Simulation summary

formula & space group & case & functional & remark & result \\
\hline
rhombohedral Zn$_{2}$AlBiO$_{6}$ & R3 & (11$\bar{2}$0) plane strained biaxially by -1% & r2SCAN & doubtful: the result may have an error that comes from the set-up or the analysis & longest center-to-vertex distance in the Zn coordination polyhedron 2.270 Å \\
tetragonal Sc$_{4}$TiO$_{4}$ & I4/m & - & MACE-MPA-0 (machine-learned potential) & - & lowest zone-center optical phonon frequency (negative if imaginary) 163.2 cm-1 \\
VNO2F6 & Cmmm & - & r2SCAN+D3(BJ) & - & calculated energy band gap 3.57 eV \\
trigonal Al$_{6}$P$_{5}$Sb & P3m1 & - & GFN1-xTB (tight binding) & - & bulk modulus B$_{0}$ 71 GPa \\
cubic MnTiF$_{6}$ (manganese hexafluorotitanate) & Fm$\bar{3}$m & -2% [111] uniaxial strain & MACE-MPA-0 (machine-learned potential) & - & strain energy 0.781 meV atom⁻¹; uniaxial stress (+ tensile, − compressive) -0.767 GPa \\
trigonal RbGeSbBr$_{6}$ & P312 & under uniaxial strain of +2% in the [0001] direction, other dimensions fixed & r2SCAN & without LO-TO splitting & highest phonon wavenumber at q = 0 (without LO–TO splitting) 186 cm-1 \\
tetragonal ordered PdS$_{0.5}$Se$_{0.5}$ & P$\bar{4}$m2 & - & TM & - & ΔH$_{f}$ -0.25 eV atom⁻¹ \\
tetragonal ordered Ba$_{0.5}$Sr$_{0.5}$O & P4/mmm & - & HSE06 & - & atomic volume 19.3 A^3/atom \\
monoclinic SO$_{2}$ (sulfur dioxide) & P2$_{1}$ & - & HSE06+D3 & - & lowest zone-center optical phonon frequency (negative if imaginary) 52.51 cm-1 \\
trigonal ScInGaN$_{3}$ & P3m1 & - & LDA & - & calculated E$_{g}$ (direct) 1.677 eV \\
cubic AcSCl & F$\bar{4}$3m & (111) plane strained biaxially by +1% & r2SCAN+D4 & - & lowest zone-center optical phonon frequency (negative if imaginary) 150.1 cm-1; average electronic part of the relative permittivity 4.331; long-wavelength refractive index n$_{∞}$ averaged over polarisation directions 2.081; n$_{e}$ − n$_{o}$ 0.001 \\
hexagonal La$_{2}$Ag$_{6}$AlGa$_{3}$ & P$\bar{6}$m2 & constrained to the Sr$_{2}$Ag$_{6}$AlGa$_{3}$ lattice & r2SCAN & - & lowest zone-center optical phonon frequency (negative if imaginary) 47.95 cm-1 \\
VF4 & P21/c & - & optB86b-vdW & - & calculated energy band gap 0.44 eV \\
Li2AgIrCl6 & P-3m1 & - & HSE06 & - & ΔH$_{f}$ -1.10 eV atom⁻¹ \\
monoclinic CsRb$_{3}$Tl$_{2}$Ag$_{2}$Te$_{4}$ & Pm & - & r2SCAN+SOC & - & atomic volume 39.0 A^3/atom \\
TaWN & P31m & - & PBEsol & - & ΔH$_{f}$ -0.62 eV atom⁻¹ \\